When MnGe (space group P213) is calculated with DFT-r2SCAN, the energy lowering from the most stable collinear to a non-collinear spin structure is 0.0 meV per magnetic atom, the noncollinear stabilization energy with the crystal structure held fixed is 0.0 meV per magnetic atom, the energy gain of noncoplanar order over the lowest coplanar or collinear state is 0.0 meV per magnetic atom, the stabilization energy of the most stable spin configuration found, collinear or not, relative to the trial's own configuration is 0.0 meV per magnetic atom, the net magnetic moment per magnetic atom with unconstrained spin directions is 0.00 Bohr magnetons and the net magnetization μ₀M with unconstrained spin directions is 0.00 T. When antiperovskite Mn3NiN (space group Pm-3m) is calculated with DFT-r2SCAN, the energy lowering from the most stable collinear to a non-collinear spin structure is 17.9 meV per magnetic atom, the noncollinear stabilization energy with the crystal structure held fixed is 23.2 meV per magnetic atom, the energy gain of noncoplanar order over the lowest coplanar or collinear state is 0.0 meV per magnetic atom, the stabilization energy of the most stable spin configuration found, collinear or not, relative to the trial's own configuration is 17.9 meV per magnetic atom, the angle between the nearest non-collinear spins is 120 ° and the net magnetic moment per magnetic atom with unconstrained spin directions is 0.00 Bohr magnetons.